Simulation summary

With ωB97M-V//ωB97X-D3(BJ), we obtain for the gas-phase ion-pair formation e⁻ + Fe(C2Me2)(CO)4 → Fe(C2Me2)(CO)3⁻ + CO⁺ + e⁻ (C2Me2: 2-butyne) (remark: not checked against measurements; the double hybrid and the other functionals disagree) a thermochemical threshold energy at 0 K of 13.47 eV.